Ba1 Cu1 O6 Si2 (I4/mmm, no. 139), (001) surface
functional: r2SCAN
remark: may be polar
surface energy: 1.38 J/m²

Sr7Sn(BO3)6 (R-3), temperature: 300
functional: Boltzmann equation in PET-MAD, on a structure that the potential relaxed and DFT didn't
share of the lattice thermal conductivity that is tunnelling between modes at 300 K by the Boltzmann equation in a learned potential: 36.01 %
share of the heat-carrying phonons' scattering that is by four-phonon collisions at 300 K by the Boltzmann equation in a learned potential: 12.2 %
free path beyond which half of the heat is carried at 300 K by the Boltzmann equation in a learned potential: 11.1 nm
lattice thermal conductivity along a at 300 K by the Boltzmann equation in a learned potential: 1.16 W/(m K)
lattice thermal conductivity along b at 300 K by the Boltzmann equation in a learned potential: 1.16 W/(m K)
lattice thermal conductivity along c at 300 K by the Boltzmann equation in a learned potential: 1.36 W/(m K)

As1 Te2 Ti2 (R-3m, no. 166)
functional: r2SCAN+rVV10
net magnetic moment: 0.00 μB per atom

F3 Y1 (Pm-3m, no. 221), (100) surface
functional: r2SCAN
surface energy: 0.65 J/m²